Calculated properties

According to r2SCAN+rVV10, hydroxylated monoclinic HfO2 (001) surface with 7.6 bridging OH/nm², after uptake of 0.9 HCl/nm² (1.05 nm² surface cell) (remark: from a provisional projection) has a mean ICOHP of the intact back bonds to Hf after the modification (surface O bonded to 1 H of the added atoms) of -3.73 eV.